Calculated properties

With HSE06 hybrid DFT, we obtain for a near-interface As dangling bond backed by Al, Ga and In (one each) in an Al2O3 on As-terminated In0.5Ga0.5As(001) stack (1.1 Å into the In0.5Ga0.5As from interface 1, the upper As-terminated (001) face of In0.5Ga0.5As against Al2O3, Fermi level at the VBM of In0.5Ga0.5As, against H2 molecules) (remark: one site in one model; not checked against measurements) a formation energy relative to the H-passivated site (q = +1) of -0.02 eV, a formation energy relative to the H-passivated site (q = 0) of 0.54 eV and a formation energy relative to the H-passivated site (q = -1) of 1.15 eV.
Calculations on the reaction [In(H2O)6]³⁺ + C8H4O4²⁻ ⇌ [In(C8H5O4)(OH)(H2O)4]⁺ + H2O in aqueous solution (ligand, in any protonation state: phthalate) with ωB97M-V/SMD//B3LYP-D4 with 12 explicit outer waters (remark: this method missed its lab check; the method's mean absolute error on like measurements is 1.8 log units) yield a log10 of the complex formation constant at 25 °C of 6.3 and a ΔrG⦵(25 °C) of -36.1 kJ/mol.
Calculations on a Cl atom (bonded to 2 Ga of the surface) of the adsorbed product of the step MoO2Cl2 → MoO2Cl* + Cl* on bare (010) face of beta-Ga2O3 (adsorption density 0.73 nm⁻²) with r2SCAN ΔSCF on r2SCAN+rVV10 geometries (remark: its lab check passed, but had no case like this; the surface is metastable, as it has a lower form; the product may have lower forms) yield a Cl 2p3/2 binding energy (referenced to the vacuum level of the adsorbate-free surface, calibrated to one measured line) of 205.45 eV.
Calculations on gaseous AlH2(nPr) (name: dihydrido(propyl)aluminium) with ωB97M-V without VV10//ωB97X-D3(BJ) (remark: not checked against measurements) yield an isotropic static electronic polarizability of 10.1 Å^3.
Calculations on the gas-phase reaction SiH2(NMe2)2 + NH3 → SiH2(NH2)(NMe2) + HNMe2 with ωB97M(2)//PBE0-D3(BJ) (remark: not checked against measurements; the barrier from the reactants' complex may be much higher) yield an enthalpy of activation, ΔH‡, at T = 298 K for a single step, with separated reactants as the zero of enthalpy of 106.4 kJ/mol.
Calculations on the reaction In (adatom) + Al (top layer) → In (top layer) + Al (adatom) (an adatom's exchange into the top layer) on clean AlN(10-10) (1.23 nm² cell) with transition-state theory on r2SCAN+rVV10 (remark: not checked against measurements) yield a log10(k/s⁻¹) at 1100 °C of 2.2, a log10(k/s⁻¹) at 1350 °C of 3.9 and a log10(k/s⁻¹) at 1600 °C of 5.1.
With ωB97X-D3(BJ) (ωB97X-V for some structures), we obtain for the gas-phase oxidative addition MoCp(CO)(NO) + NH3 → MoH(NH2)Cp(CO)(NO) a singlet TS entropy relative to isolated reactants (T = 298 K, p = 1 bar) of -152.5 J/(mol K) and a zero-point vibrational energy contribution to the enthalpy of activation from separated reactants along the singlet path of -3.0 kJ/mol.
Calculations on an aluminum atom occupying a zinc lattice site neighboring a missing zinc atom in wurtzite zinc oxide (charge 0, spin 1/2, about C1 symmetry, nucleus: O with 4 Zn at 1.96 to 1.99 Å, 3.0 Å from the atom with the most spin) with HSE06 hybrid DFT yield a local p-channel spin population (PAW-sphere projection) of 0.029 electrons.
Calculations on an O atom (neighbours In at 2.08 Å (which has 5 O), In at 2.11 Å (5 O), In at 2.28 Å (6 O), In at 2.49 Å (6 O)) in amorphous indium zinc oxide with an atomic In:Zn ratio of 1:1 (sample 1, generated by quenching, no defect introduced, smeared by 1 eV, energy axis anchored to the peak position measured for ZnO) with r2SCAN with half a core hole (remark: such values missed their lab check; a learned potential made the glass) yield an O K-edge XANES onset energy at σ = 0.25 Mb of 531.01 eV, an intensity-weighted mean energy of the O K-edge absorption (528–548 eV) of 538.21 eV, an energy position of peak 1 of 3 in the O K-edge X-ray absorption near-edge structure of 532.8 eV, a position of the 2nd of 3 oxygen K-edge absorption peaks of 537.7 eV and an O K-edge absorption peak energy (3rd of 3 peaks) of 539.7 eV.
With HSE06-D3(BJ)//r2SCAN+rVV10, we obtain for the reaction BuNH2 → C4H10N* + H* (by N-H scission; BuNH2 = butylamine) on a-Al2O3 (7.2 OH/nm²) (lateral cell area: 1.11 nm²) (remark: not checked against measurements; one patch of a glass that a learned potential made; the slab has a lower form) a reaction energy before product desorption, relative to the separated reactants of -0.29 eV.
Calculations on the nitrogen interstitial neighboring the oxygen interstitial in 4H-silicon carbide (P6_3mc) (4H polytype, charge -1, Cs symmetry, atom: the defect's N, with 1 C and 2 Si as neighbours) with r2SCAN meta-GGA yield an on-site force constant along the stiffest axis (all other atoms fixed) of 62.9 eV/Å², a second-largest eigenvalue of the single-atom Hessian (all other atoms frozen) of 35.0 eV/Å² and a self-force constant along the softest principal axis with the rest of the lattice frozen of 5.68 eV/Å².
Calculations on a surface N atom (bonded to 2 H, and to O of the adsorbate; donating an H bond to N; 0.5 Å above the adsorbate-free surface's top heavy atom) beside reacted atomic O (turned into H2NO (with NH2 from the slab, on Si)) on (10-10) surface of β-Si3N4 with NH2 and NH coverages of 4.5 and 4.5 nm⁻² (adsorption density 0.76 nm⁻²) with r2SCAN on r2SCAN+rVV10 geometries (remark: other products may be lower; less sure, as electrons probably drifted into a level that the hole pulls down) yield a Bader charge of N with the core hole (hole charge included) of -0.79 e.
With DD-RSH-CAM, we obtain for interstitial C in WO3 (P21/c) (remark: a lower state may be missing; this method missed its lab check) a (4+/3+) charge transition level above the VBM of 2.91 eV and a (4+/3+) charge transition level below the CBM of 0.96 eV.
Calculations on the gas-phase dissociative ionization e⁻ + PPhCl2 → PPhCl⁺ + Cl + 2 e⁻ with r2SCAN-D4//ωB97X-D3(BJ) (remark: not checked against measurements) yield a thermochemical threshold at 0 K of 10.71 eV.
With r2SCAN meta-GGA, we obtain for the bcc Mo Σ9 (114)[1-10] symmetrical tilt grain boundary containing Si (number of solute atoms per unit GB area = 1.19 nm⁻²) (remark: this method missed its lab check) a segregation energy at the most stable site, relative to the most stable site in bulk Mo (negative = bound) of -1.32 eV.
With r2SCAN meta-GGA, we obtain for polar orthorhombic (Pca21) HfO2 ((011) film at -3% biaxial strain, uniform polarization reversal through the tetragonal structure) (remark: not checked against measurements) an activation barrier for ferroelectric switching of 67.6 meV per formula unit and a half of the polarisation reversal 2P_s along the c-axis of 58.3 μC cm⁻².
With PBEsol on r2SCAN+rVV10 geometries, we obtain for a free-standing (001) film of 6 cation layers cut from tetragonal (P42/nmc) ZrO2 (indexed on a 3.6 × 3.6 × 5.2 Å cell, with 1 HCl taken up on each face per 26 Å² cell) (remark: not checked against measurements; the film left that phase as it relaxed, and what it became depends on the search; sensitive to the arrangement of H) an absolute difference in E_vac between the top and bottom surfaces of 0.00 eV.
With DD-PBE0 on HSE06 geometries, we obtain for Ge on Si's site next to Zn on Si's site in diamond cubic Si (Fd-3m) (charge -1, spin 1/2, about Cs symmetry, nucleus: Si with 4 Si at 2.35 to 2.36 Å, 5.97 Å from the atom with the most spin) (remark: sensitive to the k-mesh; the isotropic part lacks core polarization) an isotropic hyperfine constant a(²⁹Si) of -9.06 MHz and an A_dip(²⁹Si) (A∥ = A_iso + 2A_dip) of -3.52 MHz.
Calculations on an O atom (bonded to 2 In and 1 Ga; 3.82 Å from the defect) at an O vacancy holding one H (charge +1; as H on metal; the missing O was bonded to 1 In and 2 Ga; nearest metals Ga at 2.1 Å, In at 2.3 Å, Ga at 2.7 Å, Ga at 3.3 Å and In at 3.5 Å) in amorphous indium gallium oxide with an atomic In:Ga ratio of 3:1 with r2SCAN meta-GGA (remark: not checked against measurements; a learned potential made the glass; without the cell's charged background, about 0.2 eV higher per unit of positive charge; with the core hole its sign may differ) yield an initial-state O 1s core-level binding energy shift relative to the O average in the defect-free film of -0.63 eV and an initial-state ΔBE(O 1s) vs. the same atom without the defect of 0.26 eV.
Calculations on NaAlSi (P4/nmm) (r2SCAN structure) with DFT (PBEsol) yield an a-axis ρ₀λ figure of merit in the constant-mean-free-path approximation of 39.2 ×10⁻¹⁶ Ω m², a (ρ₀λ)_c, constant mean free path of 753 ×10⁻¹⁶ Ω m² and a product of bulk resistivity and electron mean free path ρ0λ (constant λ, conductivity averaged over directions) of 57.3 ×10⁻¹⁶ Ω m².
Calculations on the elementary step CH2C* → CH2* + C* on Al3Sc(111) with mixed Al/Sc termination with harmonic transition-state theory on RPBE//rev-vdW-DF2 (remark: an adsorbed atom has sunk below the surface) yield a log10 of the backward rate constant in site⁻¹ s⁻¹ at 300 °C and unit coverages of -5.3.
Calculations on gaseous NEt2 (name: diethylaminyl radical) with PBE0-D3(BJ)//ωB97X-D3(BJ) (remark: not checked against measurements) yield an ionisation energy (vertical) of 9.09 eV, an adiabatic ionisation potential (AIP) for forming the rearranged cation of 5.17 eV, an EA (vertical) of 0.37 eV and an anion vertical electron detachment energy (VEDE) of 0.66 eV.
Calculations on the gas-phase dissociative ionization e⁻ + TeH(OMe) → TeH⁺ + OCH3 + 2 e⁻ with PBE0-D3(BJ)//ωB97X-D3(BJ) (remark: not checked against measurements) yield a thermochemical threshold at 0 K of 10.92 eV.
With rev-vdW-DF2, we obtain for NH3(ads) on Ir(111) with an initial EtCp coverage of 1.9 per nm² (simulation cell of 1.61 nm² in the surface plane) a shortest interfacial N–Ir bond, adsorbate N to surface Ir of 2.15 Å and a r(N–H) within the adsorbate of 1.03 Å.
With PBEsol ΔSCF on r2SCAN+rVV10 geometries, we obtain for an O atom (in C3H8AlO2; bonded to H and Al) of the adsorbed product of the step O-AlMe(OiPr)* + H2O → O-Al(OH)(OiPr)* + CH4 (earlier: AlMe2(OiPr) monomer binds at O-H and loses Me as CH4) on amorphous InGaZnO4 with 6.9 OH per nm² (coverage 0.86 per nm²) (remark: not checked against measurements; one small patch, and a learned potential made the glass; the surface is metastable, as it has a lower form; the product may have lower forms) a ΔBE(O 1s) vs. gas-phase H2O (reference O bonded to 2 H) of -3.31 eV.
Calculations on a C atom (in C6H18N3Sn; bonded to 3 H and N; one of 6 alike) of reacted Sn(NMe2)4 (split into C6H18N3Sn (on Co and Si) and C2H6N (on Si)) on CoSi2(111) (bare, Si-Co-Si termination) (adsorption density 0.91 nm⁻²) with PBEsol ΔSCF on r2SCAN+rVV10 geometries (remark: not checked against measurements; other products may be lower) yield a C 1s binding energy shift with respect to C bound to 3 H and one N in gas-phase TDMASn after adding the work function of the adsorbate-free surface of -0.19 eV.
With harmonic transition-state theory on rev-vdW-DF2, we obtain for *CH3CH2CH2 → *CH3CH2CH + *H on NiSi2(111) (Si-terminated) (remark: this method missed its lab check on barriers) a log₁₀ of the forward rate constant kf (s⁻¹) at 200 °C of -4.8, a log₁₀ of the forward rate constant kf (s⁻¹) at 300 °C of -1.8, a log₁₀ of the forward rate constant kf (s⁻¹) at 400 °C of 0.3 and a log10 of the backward rate constant in site⁻¹ s⁻¹ at 300 °C and unit coverages of 6.5.
Calculations on Si–N bond cleavage in Si(OH)3-NHBH2 (a cluster model of SiBN) by OH⁻ in aqueous solution (explicit solvation by 3 further H2O, 1 mol dm⁻³ etchant, by an associative mechanism) with ωB97M-V/SMD//B3LYP-D4 (remark: this method missed its lab check) yield an electronic complexation energy (reactant complex minus separated reactants) of -88.1 kJ/mol, a ΔE_elec of TS1 (Si-O formation) vs. separated reactants of -35.9 kJ/mol, a relative electronic energy of the adduct intermediate (separated reactants set to zero) of -72.8 kJ/mol, an electronic energy ΔEel of the second TS (H transfer with rupture of the Si–N bond) referenced to the infinitely separated reactants of -22.4 kJ/mol and an electronic energy of the product complex relative to the isolated reactants of -122.8 kJ/mol.
Calculations on an O atom (bonded to 2 Ga and 1 Zn; 3.58 Å from the defect) at interstitial H (charge -1; as a hydroxyl; nearest metals Ga at 2.4 Å, Zn at 2.4 Å, Ga at 2.7 Å, Ga at 2.9 Å and Ga at 2.9 Å) in amorphous Ga-Zn oxide (Ga:Zn = 2:1) with r2SCAN meta-GGA (remark: not checked against measurements; a learned potential made the glass; metals trap two of the electrons, and in HSE06 such forms are almost never as stable as charge +1; includes a lasting rearrangement of the glass; without the cell's charged background, about 0.2 eV higher per unit of positive charge; with the core hole its sign may differ) yield an initial-state O 1s core-level binding energy shift relative to the O average in the defect-free film of 0.54 eV and an initial-state ΔBE(O 1s) vs. the same atom without the defect of 0.30 eV.
Calculations on [Au(C3H4N2)(OH)]⁰(aq) (linear, singlet, ligand bound by 1 ring N, protonated at ring N; ligand, in any protonation state: imidazole) with B3LYP-D4/C-PCM with no outer waters yield a N-H bond distance (most positive H) of 1.019 Å, a zero-point vibrational energy (ZPVE) of 225.2 kJ/mol and a CN(Au) of 2.
Calculations on sphalerite-structure GaN:B (6.25 at.% of cations) (relaxed lattice parameters and positions (zero stress), one Ga45B3N48 SQS, no configurational averaging) with r2SCAN+rVV10 yield a cell volume normalised by the number of cation sites of 21.80 Å^3.
Calculations on the gas-phase oxygen transfer MoOCl4 + CO → MoCl4 + CO2 with ωB97X-D3(BJ) yield a Mo–O interatomic distance for the bond that reacts in the first reactant of 1.63 Å, a Mayer bond order in reactant 1 of the Mo–O bond involved in the reaction of 2.14 and a q_Hirshfeld(Mo) in the first reactant of 0.82 e.